Relaxed structures from a DFT study of interstitial H near the interface of Al2O3 on In-terminated InAs(001)

They can include metastable forms and reference structures, such as a clean host or a free molecule. Learned potentials proposed many of the starting structures, and made any amorphous part.

A periodic cell (Al62As40H3In48O104, charge +1), relaxed in r2SCAN:
257
Lattice="12.2171 0 0 0 12.2171 0 -0.1269 -0.2775 28.9809" pbc="T T T"
In 3.288 5.424 -0.003
O 10.118 10.043 0.026
In 2.698 0.174 0.321
In 11.936 9.042 0.417
In 8.938 6.118 0.508
In 6.302 8.728 0.475
In 6.17 2.952 0.569
In 9.181 11.874 0.601
As 1.398 4.162 1.424
As 4.439 7.308 1.614
As 1.453 10.563 1.747
As 10.736 1.324 1.89
As 4.417 1.478 1.856
As 10.649 7.394 2.003
As 7.388 10.595 1.968
As 7.554 4.552 2.09
In 0.102 5.806 3.16
In 3.014 8.967 3.164
In 9.164 2.908 3.334
In 2.873 3.004 3.319
In 9.084 9.04 3.305
In 5.894 6.019 3.438
In 0.039 12.054 3.416
In 5.901 12.144 3.432
As 1.539 7.401 4.745
As 10.768 4.397 4.848
As 1.493 1.413 4.923
As 7.569 1.406 4.862
As 4.42 4.44 4.931
As 7.506 7.587 4.876
As 4.44 10.483 4.852
As 10.604 10.557 4.855
In 8.891 5.74 6.073
In -0.01 8.978 6.199
In 6.02 2.908 6.395
In 2.993 12.057 6.41
In 9.065 12.067 6.401
In 12.152 2.854 6.475
In 2.959 5.985 6.471
In 5.995 9.057 6.454
As 4.527 1.36 7.937
As 7.572 4.452 7.933
As 1.43 10.508 7.861
As 10.58 1.358 7.951
As 1.443 4.41 7.969
As 4.526 7.492 7.97
As 10.729 7.567 8.038
As 7.524 10.584 7.963
H 11.652 8.505 8.81
In 3.004 9.07 9.431
In 12.117 12.014 9.422
In 2.982 2.871 9.466
In 9.077 2.901 9.476
In 6.032 5.954 9.508
In 8.979 9.028 9.511
In 6.028 12.106 9.542
In 12.117 5.811 9.567
As 1.508 7.448 10.86
As 1.409 1.347 10.963
As 7.552 1.449 11.049
As 4.533 4.351 10.995
As 10.596 10.53 10.969
As 4.47 10.592 11.035
As 10.548 4.348 11.117
As 7.557 7.446 11.055
In 2.981 5.938 12.417
In 0.026 8.988 12.36
In 9.11 -0.118 12.497
In 6.002 9.012 12.533
In 2.955 -0.052 12.573
In 12.113 2.777 12.597
In 6.014 2.902 12.668
In 9.104 5.979 12.657
As 4.388 7.49 13.942
As 10.836 7.502 13.915
As 7.487 10.665 13.945
As 1.448 4.418 13.972
As 1.403 10.559 13.978
As 10.654 1.216 14.211
As 4.451 1.385 14.227
As 7.459 4.526 14.213
In 9.2 9.153 15.172
In 8.779 2.594 15.39
In 3.189 3.291 15.546
In 0.014 5.937 15.533
In 2.924 9.133 15.543
H 8.225 7.708 15.621
In 5.741 5.998 15.675
In 12.008 11.664 15.743
In 5.883 11.883 15.735
O 7.197 1.335 16.013
O 4.734 10.089 16.122
O 10.995 9.895 16.267
O 4.01 5.015 16.527
O 10.878 5.112 16.739
O 6.391 7.554 16.938
O 1.388 6.715 16.989
O 3.78 7.706 17.145
O 1.184 0.071 17.229
Al 5.166 8.772 17.225
O 2.381 2.613 17.348
O 8.307 9.808 17.273
O 8.926 2.674 17.433
O 1.736 9.627 17.481
Al 3.032 6.109 17.602
O 9.738 7.724 17.591
Al 7.952 8.07 17.608
Al 9.787 5.945 17.734
Al 7.251 1.367 17.785
O 11.451 1.776 17.792
O 8.136 5.34 17.799
O 5.999 0.086 17.946
Al 0.92 1.681 17.936
Al 10.727 9.196 17.86
Al 1.317 8.074 18.135
Al 1.849 11.143 18.396
O 8.651 0.468 18.453
Al 8.665 10.961 18.536
Al 8.201 3.792 18.578
O 5.712 9.636 18.613
Al 9.976 1.76 18.718
O 6.71 2.8 18.741
O 10.427 10.673 18.804
O 11.989 8.463 18.92
O 3.419 11.474 18.929
Al 2.928 3.138 18.971
O 2.602 4.877 18.961
Al 5.096 11.245 19.006
O 2.422 7.359 19.307
O 7.568 7.709 19.333
O 5.509 5.14 19.44
O 10.003 5.883 19.478
O 1.585 2.128 19.599
O 9.193 3.052 19.868
Al 6.366 6.518 19.916
O 0.777 11.534 19.885
O 8.035 10.229 19.962
O 4.22 2.65 20.097
Al 5.786 3.553 20.06
Al 6.565 9.175 20.21
Al 11.184 11.523 20.159
O 10.607 0.949 20.314
O 0.224 6.193 20.339
Al 1.935 5.705 20.429
O 5.261 7.84 20.36
O 11.54 3.406 20.474
Al 11.123 5.052 20.534
Al 3.551 7.927 20.545
Al 11.636 7.837 20.578
Al 9.058 6.632 20.834
O 5.543 10.798 20.775
Al 0.824 2.806 21.039
O 9.892 8.175 20.958
O 2.971 9.433 21.241
O 7.458 6.091 21.259
Al 1.533 -0.049 21.418
Al 10.088 2.413 21.368
Al 8.926 9.75 21.439
O 3.09 6.525 21.504
O 10.606 10.548 21.533
O 3.29 0.098 21.628
O 6.688 3.6 21.587
O 1.712 4.237 21.573
O 5.919 1.102 21.666
Al 4.219 1.658 21.652
O 10.115 5.547 21.875
O 7.353 8.825 21.944
Al 4.083 10.665 21.935
O 0.302 8.29 21.976
O 0.828 1.412 22.108
Al 6.595 11.755 22.248
O 8.274 11.187 22.349
O 8.766 1.698 22.354
Al 1.661 9.35 22.522
O 0.845 10.947 22.474
Al 7.069 2.192 22.612
Al 7.087 5.165 22.728
O 3.826 2.717 22.946
O 10.988 2.994 22.927
O 5.28 5.189 23.002
Al 4.033 6.429 22.965
Al 11.421 10.782 23.106
O 4.825 7.941 23.171
O 5.361 10.953 23.182
Al 8.982 0.222 23.445
Al 1.502 4.591 23.353
O 0.132 5.629 23.412
Al 6.539 8.175 23.394
O 10.856 0.236 23.511
O 8.469 4.36 23.52
Al 12.074 1.715 23.65
Al 10.444 4.981 23.587
O 3.017 10.41 23.606
O 7.157 0.599 23.796
Al 0.018 7.444 23.795
Al 4.791 3.753 23.92
O 1.793 8.24 23.855
O 2.844 5.584 24.039
O 7.234 6.64 23.984
O 6.344 2.873 24.195
O 11.496 9.386 24.185
O 1.077 3.154 24.277
O 10.475 6.75 24.302
Al 4.262 11.337 24.454
O 8.946 11.361 24.946
O 6.585 9.102 24.976
O 4.497 0.712 25.07
Al 8.348 3.647 25.123
Al 2.693 9.186 25.069
O 0.655 0.907 25.235
Al 6.495 1.302 25.338
O 10.083 4.154 25.337
Al 7.503 10.492 25.536
O 4.513 4.54 25.556
Al 3.406 5.96 25.717
O 0.363 7.523 25.695
Al 7.346 6.43 25.774
O 3.588 7.758 25.782
O 4.225 10.173 25.786
O 8.183 2.029 25.904
Al 1.326 2.473 25.877
Al 12.008 9.284 25.901
Al 10.482 6.924 26.034
O 1.458 10.152 26.016
O 7.274 4.649 26.161
Al 5.223 8.451 26.177
O 6.467 11.758 26.231
O 11.409 10.928 26.419
Al 0.706 11.787 26.408
O 8.776 7.144 26.497
Al 9.73 11.202 26.534
Al 4.11 1.417 26.644
O 5.878 6.893 26.576
O 5.661 2.265 26.737
O 2.773 2.41 26.758
Al 5.685 4.07 26.772
Al 10.91 4.045 26.866
O 8.455 9.993 26.93
O 0.181 3.125 27.018
O 10.77 8.455 26.987
O 2.297 5.641 27.051
O 11.409 5.724 27.084
Al 5.126 10.999 27.116
Al 0.771 6.598 27.171
Al 8.744 1.802 27.599
O 9.566 0.248 27.691
O 5.522 9.419 27.725
O 4.059 -0.008 27.752
Al 9.11 8.593 27.769
O 0.972 0.359 27.995
O 10.059 2.928 27.952
H 9.058 5.035 28.016
O 5.042 4.271 28.408
O 0.998 7.571 28.554
In 11.934 2.027 28.789
O 7.584 1.538 28.857
O 8.031 7.745 28.942

A periodic cell (Al62As40H3In48O104, net moment 1 μB), relaxed in r2SCAN:
257
Lattice="12.2171 0 0 0 12.2171 0 -0.1269 -0.2775 28.9809" pbc="T T T"
In 3.282 5.426 -0.002
O 10.127 10.041 0.001
In 2.692 0.185 0.318
In 8.944 6.129 0.526
In 6.302 8.734 0.485
In 11.936 9.044 0.453
In 6.167 2.971 0.584
In 9.198 11.863 0.611
As 1.383 4.177 1.422
As 4.421 7.316 1.593
As 1.454 10.578 1.749
As 10.728 1.343 1.875
As 4.406 1.491 1.853
As 10.643 7.406 2.032
As 7.388 10.604 1.963
As 7.547 4.569 2.091
In 0.079 5.796 3.2
In 3.008 8.966 3.163
In 9.159 2.927 3.339
In 2.856 3.012 3.316
In 9.054 9.039 3.341
In 5.871 6.032 3.424
In 0.028 12.079 3.4
In 5.894 12.151 3.423
As 7.563 1.414 4.843
As 1.52 7.426 4.755
As 4.435 10.487 4.84
As 10.611 10.579 4.837
As 1.482 1.422 4.922
As 4.404 4.448 4.918
As 10.72 4.413 4.856
As 7.477 7.551 4.857
In 9.016 5.913 6.222
In 0.003 9.032 6.226
In 6.021 2.922 6.375
In 6.021 9.066 6.421
In 2.988 12.058 6.393
In 9.066 12.079 6.38
In 12.121 2.872 6.451
In 2.976 6.024 6.458
As 10.393 7.696 7.642
As 4.54 1.351 7.909
As 10.585 1.359 7.946
As 1.476 4.398 7.942
As 7.57 4.451 7.889
As 1.443 10.521 7.882
As 4.563 7.497 7.961
As 7.533 10.597 7.952
H 11.241 6.73 8.483
In 3.018 2.851 9.445
In 9.056 2.905 9.436
In 3.055 9.084 9.404
In 12.135 12.038 9.425
In 6.063 5.931 9.492
In 9.015 9.058 9.494
In 6.04 12.114 9.524
In 0.148 5.597 9.83
As 1.549 7.504 10.889
As 1.427 1.362 10.966
As 7.561 1.45 11.045
As 4.54 4.354 10.991
As 7.589 7.45 11.024
As 10.626 10.534 10.963
As 4.496 10.594 11.032
As 10.527 4.3 11.15
In 3.012 5.939 12.439
In 0.024 9.006 12.387
In 6.025 8.998 12.511
In 9.116 12.095 12.49
In 2.972 -0.055 12.562
In 12.109 2.732 12.634
In 6.024 2.905 12.665
In 9.1 5.984 12.657
As 10.842 7.491 13.917
As 7.497 10.653 13.941
As 1.451 4.412 13.972
As 4.417 7.493 13.955
As 1.421 10.57 13.986
As 10.652 1.184 14.237
As 4.46 1.383 14.225
As 7.466 4.526 14.219
In 9.213 9.147 15.169
In 8.781 2.588 15.384
In 3.198 3.289 15.546
In 0.021 5.931 15.536
In 2.932 9.127 15.537
H 8.234 7.708 15.645
In 5.748 5.981 15.692
In 5.889 11.876 15.727
In 12.014 11.641 15.756
O 7.201 1.326 16.015
O 4.735 10.088 16.135
O 11.009 9.863 16.274
O 4.004 5.009 16.543
O 10.882 5.111 16.745
O 1.387 6.712 16.999
O 6.389 7.551 16.954
O 1.188 0.071 17.243
O 3.777 7.704 17.16
Al 5.164 8.768 17.233
O 8.312 9.808 17.276
O 2.382 2.614 17.351
O 8.927 2.668 17.434
O 1.741 9.63 17.493
Al 3.029 6.106 17.607
O 9.738 7.718 17.606
Al 7.955 8.071 17.606
Al 9.787 5.941 17.736
Al 7.256 1.362 17.783
O 11.457 1.789 17.804
O 8.136 5.334 17.804
Al 0.925 1.681 17.94
Al 10.728 9.186 17.868
O 6.007 0.082 17.951
Al 1.321 8.075 18.137
Al 1.855 11.143 18.404
O 8.655 0.466 18.458
Al 8.668 10.959 18.538
Al 8.204 3.785 18.578
O 5.715 9.634 18.619
Al 9.978 1.759 18.719
O 6.712 2.796 18.741
O 10.431 10.67 18.805
O 11.992 8.458 18.927
O 3.425 11.475 18.941
Al 2.929 3.139 18.971
O 2.598 4.876 18.969
Al 5.102 11.243 19.008
O 2.416 7.358 19.317
O 7.575 7.706 19.337
O 5.507 5.138 19.438
O 10.002 5.878 19.48
O 1.59 2.128 19.605
O 9.195 3.05 19.87
Al 6.367 6.515 19.909
O 0.78 11.532 19.892
O 8.038 10.227 19.963
O 4.222 2.648 20.095
Al 5.786 3.551 20.056
Al 6.568 9.171 20.211
Al 11.187 11.521 20.16
O 10.609 0.946 20.317
O 0.22 6.189 20.346
Al 1.933 5.707 20.433
O 5.262 7.836 20.357
O 11.541 3.404 20.481
Al 11.119 5.049 20.538
Al 3.552 7.925 20.548
Al 11.636 7.832 20.579
Al 9.053 6.632 20.828
O 5.547 10.796 20.778
Al 0.827 2.807 21.043
O 9.893 8.173 20.96
O 2.973 9.433 21.239
O 7.455 6.086 21.256
Al 1.533 -0.046 21.422
Al 10.089 2.409 21.37
Al 8.928 9.748 21.44
O 3.09 6.523 21.507
O 10.607 10.547 21.533
O 3.29 0.098 21.63
Al 4.22 1.657 21.649
O 6.687 3.597 21.582
O 1.712 4.239 21.578
O 5.919 1.099 21.663
O 10.107 5.545 21.875
O 7.355 8.82 21.944
Al 4.084 10.664 21.936
O 0.304 8.293 21.972
O 0.827 1.414 22.111
Al 6.595 11.752 22.248
O 8.274 11.184 22.349
O 8.765 1.693 22.352
Al 1.662 9.352 22.519
O 0.845 10.95 22.477
Al 7.069 2.19 22.609
Al 7.083 5.16 22.724
O 3.821 2.717 22.939
O 10.983 2.993 22.931
O 5.276 5.184 22.998
Al 4.032 6.428 22.967
Al 11.42 10.783 23.106
O 4.826 7.939 23.164
O 5.362 10.95 23.183
Al 8.979 0.219 23.448
Al 1.501 4.595 23.356
O 0.13 5.631 23.41
Al 6.538 8.171 23.392
O 10.852 0.236 23.509
O 8.463 4.352 23.517
Al 10.442 4.983 23.586
O 3.018 10.41 23.602
Al 12.071 1.716 23.652
O 7.155 0.596 23.792
Al 0.018 7.448 23.795
O 1.796 8.24 23.847
Al 4.786 3.749 23.918
O 2.843 5.586 24.041
O 7.231 6.634 23.977
O 6.337 2.868 24.185
O 11.496 9.385 24.178
O 1.075 3.156 24.274
O 10.471 6.753 24.293
Al 4.262 11.334 24.454
O 8.942 11.355 24.945
O 6.58 9.097 24.971
O 4.488 0.712 25.06
Al 8.349 3.644 25.122
Al 2.686 9.186 25.069
O 0.648 0.912 25.23
Al 6.492 1.301 25.333
O 10.08 4.161 25.332
Al 7.497 10.488 25.533
O 4.509 4.535 25.551
Al 3.409 5.961 25.721
O 0.368 7.531 25.686
Al 7.335 6.421 25.769
O 3.581 7.761 25.779
O 4.22 10.172 25.785
O 8.181 2.025 25.893
Al 1.322 2.476 25.876
Al 12.001 9.285 25.899
Al 10.466 6.922 26.025
O 1.451 10.157 26.006
O 7.269 4.642 26.158
Al 5.217 8.449 26.176
O 6.457 11.755 26.22
O 11.402 10.932 26.409
Al 0.699 11.791 26.404
O 8.762 7.135 26.488
Al 9.721 11.192 26.54
Al 4.106 1.413 26.637
O 5.859 6.881 26.555
O 5.656 2.261 26.72
O 2.772 2.41 26.748
Al 5.679 4.062 26.77
Al 10.905 4.051 26.865
O 8.441 9.986 26.926
O 0.179 3.137 27.012
O 2.289 5.647 27.046
O 10.75 8.457 26.954
O 11.406 5.731 27.069
Al 5.124 10.995 27.118
Al 0.766 6.607 27.163
Al 8.736 1.8 27.596
O 4.057 -0.01 27.746
O 9.542 0.239 27.689
O 5.524 9.413 27.719
Al 9.106 8.59 27.763
O 10.056 2.923 27.935
O 0.971 0.367 27.982
H 9.099 5.052 28.034
O 5.034 4.268 28.399
O 0.981 7.596 28.535
O 7.563 1.56 28.841
In 11.942 2.043 28.793
O 8.025 7.745 28.931

A periodic cell (Al62As40H3In48O104, charge -1), relaxed in r2SCAN:
257
Lattice="12.2171 0 0 0 12.2171 0 -0.1269 -0.2775 28.9809" pbc="T T T"
In 2.695 0.199 0.315
In 8.96 6.129 0.534
In 6.324 8.733 0.485
In 11.958 9.043 0.481
In 6.174 2.996 0.607
In 9.237 11.832 0.623
As 1.398 4.172 1.407
As 4.458 7.307 1.588
As 4.419 1.49 1.85
As 1.474 10.588 1.753
As 10.753 1.322 1.866
As 10.653 7.408 2.044
As 7.403 10.599 1.967
As 7.564 4.582 2.106
In 3.045 8.97 3.142
In 0.095 5.787 3.197
In 9.167 2.899 3.317
In 2.865 3.009 3.31
In 9.063 9.036 3.364
In 0.035 12.063 3.421
In 5.907 12.153 3.429
In 5.9 6.046 3.452
As 1.564 7.424 4.707
As 7.571 1.413 4.843
As 10.731 4.381 4.818
As 4.449 10.49 4.841
As 1.493 1.422 4.919
As 4.413 4.451 4.907
As 7.511 7.557 4.905
As 10.626 10.555 4.871
In 9.056 5.88 6.224
In 0.047 8.99 6.215
In 6.02 2.926 6.371
In 12.153 2.897 6.446
In 2.962 6.007 6.447
In 6.01 9.06 6.441
In 2.996 12.062 6.397
In 9.095 12.101 6.389
As 10.843 7.241 7.644
As 4.511 1.391 7.909
As 10.581 1.409 7.943
As 7.557 4.467 7.884
As 1.433 10.532 7.875
As 7.507 10.644 7.941
As 1.445 4.445 7.955
As 4.522 7.515 7.96
H 9.922 8.251 8.368
In 2.979 2.903 9.442
In 3.021 9.102 9.428
In 12.128 12.077 9.401
In 6.006 -0.052 9.524
In 9.046 2.948 9.454
In 6.028 5.948 9.468
In 12.127 5.863 9.551
In 8.801 9.28 9.755
As 1.497 7.501 10.852
As 1.413 1.391 10.956
As 7.549 1.478 11.049
As 4.523 4.378 10.994
As 4.481 10.622 11.029
As 10.647 10.607 11.016
As 10.545 4.389 11.08
As 7.525 7.439 11.073
In 2.954 5.956 12.405
In 0.044 9.017 12.391
In 9.112 -0.049 12.532
In 5.964 9.018 12.543
In 2.956 -0.02 12.553
In 12.085 2.805 12.575
In 6.015 2.938 12.666
In 9.109 5.98 12.654
As 10.835 7.514 13.912
As 7.487 10.671 13.936
As 1.433 4.43 13.97
As 4.355 7.498 13.956
As 1.412 10.605 13.986
As 10.665 1.257 14.245
As 4.458 1.399 14.222
As 7.457 4.554 14.226
In 9.213 9.172 15.158
In 8.77 2.62 15.388
In 3.186 3.3 15.531
In 0.008 5.949 15.532
In 2.911 9.147 15.532
In 5.716 5.999 15.672
H 8.241 7.732 15.659
In 11.999 11.668 15.745
In 5.883 11.888 15.725
O 7.199 1.338 16.02
O 4.718 10.1 16.143
O 11.006 9.879 16.275
O 3.992 5.01 16.544
O 10.868 5.131 16.745
O 6.378 7.565 16.938
O 1.378 6.71 17.011
O 1.185 0.078 17.244
O 3.767 7.703 17.184
Al 5.148 8.773 17.231
O 2.381 2.622 17.347
O 8.298 9.83 17.268
O 8.927 2.677 17.443
O 1.74 9.636 17.502
Al 3.021 6.103 17.602
O 9.73 7.735 17.614
Al 7.946 8.091 17.583
Al 9.779 5.959 17.743
Al 7.258 1.369 17.785
O 11.461 1.805 17.814
O 8.132 5.344 17.835
Al 0.928 1.688 17.936
Al 10.734 9.193 17.864
O 6.009 0.09 17.958
Al 1.326 8.079 18.14
Al 1.855 11.152 18.401
O 8.658 0.474 18.464
Al 8.667 10.967 18.535
Al 8.206 3.789 18.589
O 5.703 9.638 18.618
Al 9.98 1.767 18.721
O 6.716 2.799 18.75
O 10.429 10.673 18.805
O 11.992 8.46 18.925
O 3.422 11.488 18.946
Al 2.934 3.143 18.964
O 2.599 4.879 18.971
Al 5.099 11.249 19.005
O 2.404 7.362 19.335
O 7.564 7.724 19.318
O 5.503 5.141 19.443
O 10.017 5.893 19.485
O 1.599 2.128 19.604
O 9.204 3.06 19.88
Al 6.376 6.519 19.89
O 0.779 11.535 19.891
O 8.039 10.232 19.961
O 4.225 2.649 20.093
Al 5.786 3.555 20.057
Al 6.57 9.172 20.199
Al 11.188 11.524 20.157
O 10.61 0.948 20.318
O 0.225 6.186 20.35
Al 1.939 5.713 20.432
O 5.268 7.834 20.358
O 11.551 3.401 20.486
Al 11.126 5.044 20.533
Al 3.559 7.923 20.547
Al 11.639 7.829 20.574
Al 9.067 6.626 20.839
O 5.55 10.8 20.776
Al 0.841 2.808 21.04
O 9.896 8.171 20.967
O 7.463 6.085 21.242
O 2.981 9.435 21.235
Al 1.538 -0.046 21.417
Al 10.096 2.409 21.373
Al 8.931 9.747 21.434
O 3.1 6.522 21.509
O 10.611 10.546 21.528
O 3.295 0.099 21.63
Al 4.225 1.657 21.645
O 6.694 3.596 21.578
O 1.723 4.239 21.576
O 5.924 1.099 21.661
O 10.115 5.533 21.875
O 7.359 8.82 21.937
Al 4.09 10.665 21.933
O 0.31 8.292 21.964
O 0.832 1.414 22.107
Al 6.6 11.75 22.243
O 8.28 11.182 22.347
O 8.771 1.691 22.352
Al 1.668 9.351 22.511
O 0.852 10.949 22.472
Al 7.075 2.189 22.606
Al 7.091 5.158 22.714
O 3.828 2.719 22.935
O 10.987 2.991 22.935
O 5.286 5.182 22.996
Al 4.042 6.426 22.967
Al 11.426 10.781 23.1
O 4.833 7.938 23.165
O 5.37 10.945 23.179
Al 8.985 0.215 23.448
Al 1.515 4.593 23.353
O 0.142 5.627 23.406
Al 6.546 8.17 23.385
O 10.858 0.234 23.503
O 8.468 4.348 23.512
Al 12.079 1.714 23.649
Al 10.455 4.974 23.584
O 3.025 10.408 23.597
O 7.161 0.591 23.787
Al 0.03 7.444 23.789
O 1.809 8.235 23.834
Al 4.795 3.746 23.916
O 2.856 5.583 24.041
O 7.242 6.632 23.964
O 6.344 2.863 24.178
O 11.505 9.382 24.167
O 1.086 3.152 24.265
O 10.481 6.747 24.281
Al 4.27 11.327 24.452
O 8.949 11.35 24.944
O 4.491 0.706 25.049
O 6.588 9.094 24.963
Al 8.359 3.639 25.117
Al 2.691 9.181 25.061
O 0.654 0.909 25.217
Al 6.502 1.296 25.329
O 10.087 4.162 25.328
O 4.52 4.529 25.547
Al 7.504 10.482 25.529
Al 3.424 5.959 25.723
O 0.385 7.529 25.673
Al 7.338 6.412 25.756
O 3.585 7.76 25.774
O 4.227 10.166 25.782
O 8.194 2.019 25.886
Al 1.332 2.472 25.867
Al 12.005 9.281 25.89
Al 10.468 6.912 26.012
O 1.455 10.155 25.992
O 7.277 4.635 26.149
Al 5.223 8.447 26.169
O 6.462 11.749 26.213
O 11.407 10.932 26.398
Al 0.705 11.787 26.392
O 5.858 6.872 26.531
O 8.765 7.118 26.476
Al 9.725 11.181 26.544
Al 4.115 1.405 26.63
O 5.662 2.253 26.702
O 2.785 2.406 26.733
Al 5.691 4.049 26.765
Al 10.916 4.047 26.862
O 10.748 8.451 26.92
O 8.444 9.972 26.919
O 0.193 3.141 26.997
O 2.299 5.649 27.041
O 11.417 5.729 27.057
Al 5.132 10.989 27.116
Al 0.776 6.609 27.154
Al 8.743 1.798 27.598
O 4.067 -0.015 27.74
O 9.522 0.224 27.692
O 5.537 9.406 27.712
Al 9.121 8.579 27.75
O 10.076 2.908 27.925
O 0.985 0.366 27.962
H 9.131 5.048 28.045
O 5.05 4.266 28.39
O 0.983 7.609 28.516
O 7.56 1.602 28.832
In 11.974 2.048 28.795
O 8.042 7.739 28.917
In 3.172 5.145 28.978
O 10.027 9.751 28.955
